Calculated properties

hexagonal WSi2 [P6222, no. 180], biaxially strained by -3% in the (0001) plane by PBE → min. optical phonon freq. at Γ (imag. as negative) 152.0 cm⁻¹
rhombohedral CoAg2Cu [R3m, no. 160], -1% strain applied along the [0001] axis by LDA → N(E) within ~0.2 eV of EF 0.788 states/eV per atom, mean carrier speed at the Fermi energy 3.876 10⁵ m/s, spin polarisation of the electronic states near the Fermi level -61.27 %, largest on-site spin moment 1.536 μ_B, strain energy 0.887 meV atom⁻¹, tension-positive uniaxial stress -2.174 GPa